Computed values

tetragonal SrInBi2 in P4/mmm by r2SCAN → redness a* less yellowness b* -0.8
monoclinic Sc7Ga2Te2 in C2/m, wavelength: 633, thickness: 10 by r²SCAN+rVV10 → redness a* less yellowness b* -5.3
orthorhombic SrLaCuSi3 in Fmmm by r2SCAN → redness a* less yellowness b* -5.5
cubic Th3In in Pm-3m by r2SCAN → redness a* less yellowness b* -0.4
ScTiN in Pmc21 by r2SCAN → redness a* less yellowness b* -2.9
hexagonal Ba4Zn3Ga5 in P-6m2 by r2SCAN → redness a* less yellowness b* 2.6
Hf4NbN4 in I4/m by r2SCAN → redness a* less yellowness b* -5.8
monoclinic RbSn2Sb2 in C2/m by r²SCAN+rVV10 → redness a* less yellowness b* 11
orthorhombic Y4ZnTe3 in Cmcm, wavelength: 633, thickness: 10 by r²SCAN+rVV10 → redness a* less yellowness b* -3.7
sudburyite (PdSb) in P63/mmc, wavelength: 633, thickness: 10 by PBEsol → redness a* less yellowness b* -13.2
tetragonal Hf4TiN4 in I4/m, wavelength: 633, thickness: 10 by PBEsol → redness a* less yellowness b* -11.5
cubic Pr3GeN in Pm-3m by r2SCAN → redness a* less yellowness b* 1.1